{"compound": "W₂TiMoSi₄", "space_group": "Pmm2, #25", "system": "indium dopant on a silicon site (In_Si) (next to 4 Mo, 6 Si and 2 W), 1 in every 16 substituted", "method": "rMS-RPBEl", "average DOS within approximately ±0.4 eV of the Fermi level [states/eV per atom]": 0.499}
{"compound": "SrPt₄Ga₂", "space_group": "P4₂/mnm, #136", "system": "neutral interstitial boron (Bᵢ), 28 atoms/cell", "method": "r2SCAN", "average DOS within approximately ±0.4 eV of the Fermi level [states/eV per atom]": 0.330}
{"compound": "YCu2O4", "space_group": "I41/a", "system": "Lu substituting for Y, 1 in 4", "method": "HLE17", "average DOS within approximately ±0.4 eV of the Fermi level [states/eV per atom]": 0.261, "spin polarisation near the Fermi level [%]": 70.21, "net spin magnetisation per cell [μB]": 3.997, "highest spin magnetic moment among all atomic sites [μB]": 0.275}
{"compound": "HfTiMo2N2", "space_group": "Imma", "method": "MVS", "average DOS within approximately ±0.4 eV of the Fermi level [states/eV per atom]": 0.466}
{"compound": "MgRuRhSi", "space_group": "F4̄3m, #216", "system": "tin dopant on a silicon site (Sn_Si), 1 in every 8 substituted", "method": "r2SCAN-L", "average DOS within approximately ±0.4 eV of the Fermi level [states/eV per atom]": 0.370}
{"compound": "Sc₁₀Ge₃As₃", "space_group": "P6̄2m, #189", "system": "neutral germanium on the arsenic site (Ge_As), 32 atoms/cell", "method": "r2SCAN", "average DOS within approximately ±0.4 eV of the Fermi level [states/eV per atom]": 0.658}
{"compound": "FeCo2Pt", "space_group": "P4/mmm", "system": "Ni substituting for Co, 1 in 16", "method": "r2SCAN", "average DOS within approximately ±0.4 eV of the Fermi level [states/eV per atom]": 0.689, "spin polarisation near the Fermi level [%]": -64.93, "net spin magnetisation per cell [μB]": 56.59, "highest spin magnetic moment among all atomic sites [μB]": 3.196}
{"compound": "Magnéli phase tetratitanium heptoxide", "system": "niobium dopant on a titanium site (Nb_Ti) (site 4 of 4), 1 in every 16 substituted", "method": "PBEsol", "average DOS within approximately ±0.4 eV of the Fermi level [states/eV per atom]": 0.548, "spin polarisation near the Fermi level [%]": 7.85, "net spin magnetisation per cell [μB]": 1.429, "highest spin magnetic moment among all atomic sites [μB]": 0.247}
{"compound": "Ba2Zn", "space_group": "I4/mmm", "system": "Mg substituting for Zn, 1 in 9", "method": "r2SCAN", "average DOS within approximately ±0.4 eV of the Fermi level [states/eV per atom]": 0.948}
{"compound": "ordered TiTa₂.₅Nb₀.₅", "space_group": "I4/mmm, #139", "system": "neutral niobium on the titanium site (Nb_Ti), 32 atoms/cell", "method": "PBEsol", "average DOS within approximately ±0.4 eV of the Fermi level [states/eV per atom]": 1.447}
{"compound": "Ti₄MoBi", "space_group": "C2/m, #12", "system": "antimony dopant on a bismuth site (Sb_Bi), 1 in every 6 substituted", "method": "r2SCAN", "average DOS within approximately ±0.4 eV of the Fermi level [states/eV per atom]": 0.762}
{"compound": "Y₄ZnAl₃", "space_group": "P4/mmm, #123", "system": "hafnium dopant on an yttrium site (Hf_Y) (next to 4 Al and 4 Zn), 6.25% Hf substitution", "method": "r2SCAN+SOC", "average DOS within approximately ±0.4 eV of the Fermi level [states/eV per atom]": 0.561}
{"compound": "Ca₂Ir₃PtSi₄", "space_group": "C222, #21", "system": "iron dopant on an iridium site (Fe_Ir) (4-fold site), 1 in every 9 substituted", "method": "LDA", "average DOS within approximately ±0.4 eV of the Fermi level [states/eV per atom]": 0.497}
{"compound": "Pd₆Al₅", "space_group": "Immm, #71", "method": "r2SCAN", "average DOS within approximately ±0.4 eV of the Fermi level [states/eV per atom]": 0.344}
{"compound": "La₂InBi₅", "space_group": "Cmmm, #65", "system": "tin dopant on an indium site (Sn_In), 1 in every 4 substituted", "method": "r2SCAN+SOC", "average DOS within approximately ±0.4 eV of the Fermi level [states/eV per atom]": 0.612}
{"compound": "WPt9Cu2", "space_group": "P4/mmm", "system": "Fe substituting for Cu, 1 in 8", "method": "r2SCAN", "average DOS within approximately ±0.4 eV of the Fermi level [states/eV per atom]": 0.822, "spin polarisation near the Fermi level [%]": -0.19, "highest spin magnetic moment among all atomic sites [μB]": 3.609}
{"compound": "Sc₆IrTe₂", "space_group": "P31m, #157", "system": "chlorine dopant on a tellurium site (Cl_Te), 1 in every 12 substituted", "method": "PBEsol", "average DOS within approximately ±0.4 eV of the Fermi level [states/eV per atom]": 0.991}
{"compound": "Mg₂Rh₅B₄", "space_group": "Fmmm, #69", "system": "nitrogen dopant on a boron site (N_B), 8.33% N substitution", "method": "rev-vdW-DF2", "average DOS within approximately ±0.4 eV of the Fermi level [states/eV per atom]": 0.217}
{"compound": "Pd₂Pt", "space_group": "P1̄, #2", "method": "HSE06", "average DOS within approximately ±0.4 eV of the Fermi level [states/eV per atom]": 1.231}
{"compound": "Ti₆CSb₂", "space_group": "P6̄2m, #189", "system": "chlorine dopant on a carbon site (Cl_C), 1 in every 6 substituted", "method": "HSE06", "average DOS within approximately ±0.4 eV of the Fermi level [states/eV per atom]": 0.561}
{"compound": "NiAg₃Cu₂Al₈", "space_group": "Pm, #6", "method": "r2SCAN", "average DOS within approximately ±0.4 eV of the Fermi level [states/eV per atom]": 0.320}
{"compound": "Ta₇Mo₅", "space_group": "Cmmm, #65", "system": "hafnium dopant on a tantalum site (Hf_Ta) (next to 8 Ta), 1 in every 14 substituted", "method": "r2SCAN", "average DOS within approximately ±0.4 eV of the Fermi level [states/eV per atom]": 0.827}
{"compound": "CaY₂Au₃", "space_group": "P4/mmm, #123", "method": "HSE06", "average DOS within approximately ±0.4 eV of the Fermi level [states/eV per atom]": 0.483}
{"compound": "NbPt6Sn", "space_group": "P4/mmm", "system": "neutral Pt-on-Nb antisite, 32-atom cell", "method": "r2SCAN+SOC", "average DOS within approximately ±0.4 eV of the Fermi level [states/eV per atom]": 0.504}
{"compound": "Ba₆NO₃F₂", "space_group": "C2/m, #12", "system": "neutral oxygen vacancy (V_O) (site 1 of 2), 36 atoms/cell", "method": "PBEsol", "average DOS within approximately ±0.4 eV of the Fermi level [states/eV per atom]": 0.273}
{"compound": "HfNb₂Mo₃N₆", "space_group": "P312, #149", "method": "r2SCAN", "average DOS within approximately ±0.4 eV of the Fermi level [states/eV per atom]": 0.369}
{"compound": "TaSi6C7", "space_group": "R3m", "system": "Ge substituting for C (site 7 of 7), 3.57% Ge", "method": "SOGGA11", "average DOS within approximately ±0.4 eV of the Fermi level [states/eV per atom]": 0.174}
{"compound": "Mg₅Ag₄Cu", "space_group": "P4/mmm, #123", "system": "zinc dopant on a silver site (Zn_Ag) (8-fold site), 1 in every 16 substituted", "method": "BEEF-vdW", "average DOS within approximately ±0.4 eV of the Fermi level [states/eV per atom]": 0.277}
{"compound": "Y₂RuPt₃Ga₄", "space_group": "P4̄m2, #115", "method": "optB88-vdW", "average DOS within approximately ±0.4 eV of the Fermi level [states/eV per atom]": 0.515}
{"compound": "Sc₅GeTe₅", "space_group": "P1̄, #2", "method": "LDA", "average DOS within approximately ±0.4 eV of the Fermi level [states/eV per atom]": 0.320}
{"compound": "ordered PtS₀.₂₅SeTe₀.₇₅", "space_group": "P1, #1", "system": "phosphorus dopant on a selenium site (P_Se) (site 4 of 4), 1 in every 8 substituted", "method": "rVV10", "remark": "doubtful: the average over energy may be far from the value at the Fermi level itself, and can even change the other way", "average DOS within approximately ±0.4 eV of the Fermi level [states/eV per atom]": 0.333}
{"compound": "Ba₂Au₃Zn₄Ge", "space_group": "P4̄m2, #115", "system": "silver dopant on a gold site (Ag_Au) (5-fold site), 16.7% Ag substitution", "method": "BEEF-vdW", "average DOS within approximately ±0.4 eV of the Fermi level [states/eV per atom]": 0.463}